{"formula": "TiVZn", "sg": "P21/m", "xc": "DFT (r2SCAN)", "mean spins within spheres (V) [μB]": 1.31}